Calculated properties

1. free-standing HfO2 slab (parent phase: polar orthorhombic Pca21, orientation: (011), cation layers: 8), polar c axis, 1×2 supercell, 3 OH⁻ adsorbed on the positive surface and as many H⁺ on the negative surface per 74 Å² cell: r²SCAN+rVV10 (remark: not checked against measurements; it may have no barrier to the lower form; only metastable) normalised mid-film polar displacement δ/δ_bulk along the bulk displacement direction 141 %, magnitude of the in-plane relative cation–anion displacement in the middle of the slab 0.273 Å